Calculated properties

| Crystal | Space group | Case | Theory | Unpaired electrons outside 4f shells (charge +1) | Unpaired electrons outside 4f shells (charge 0) | Unpaired electrons outside 4f shells (charge -1) |
|---|---|---|---|---|---|---|
| Sm2O2(CN2) | P-3m1 | samarium-site zirconium | r²SCAN with HSE06 band edges | 0.00 | 1 | 0.00 |